First-principles data

Calculations on Ba₅Tl₂In₃Pb [P6̄m2] with DFT-PBEsol yield an Allen–Dynes logarithmic average frequency of 6.8 meV, a London penetration depth λL in the clean limit of 122 nm, a clean-limit coherence length of 742 nm and a λ × mean-squared phonon energy of 33 meV².